First-principles data

compound & case & theory & remark & electric field across the film thickness (negative when opposing the polarisation) [MV/cm] \\
\hline
a shorted capacitor of polar (Pca21) Hf0.5Zr0.5O2 (001) between Mo(110) electrodes & 8 cation planes thick, ordered alloy, bcc Mo strained to fit the film, single domain, polarization counted from cubic fluorite, with Sn in place of all the outermost cations at its top interface, polarized toward the top interface & LDA on r²SCAN+rVV10 geometries & not checked against measurements; an interface reacted & 1.1 \\
ferroelectric Pca2_1 Hf0.5Zr0.5O2(001) film sandwiched between W(110) electrodes under short-circuit conditions & 8 cation planes thick, ordered alloy, bcc W strained to fit the film, abrupt single-domain model, polarization counted from cubic fluorite, with W in place of all the outermost cations and 1 O added for each outermost cation at its top interface, polarized away from the top interface & LDA on r²SCAN+rVV10 geometries & not checked against measurements; the film became distorted at an interface & -2.6 \\
a shorted capacitor of polar (Pca21) Hf0.5Zr0.5O2 (001) between Ti-ended TiN(111) electrodes & 8 cation planes thick, ordered alloy, rock-salt TiN strained to fit the film, abrupt single-domain model, polarization counted from cubic fluorite, with V in place of all the outermost cations and 1/2 O added for each outermost cation at its top interface, polarized toward the top interface & r²SCAN+rVV10 & not checked against measurements; sensitive to spin & 4.9 \\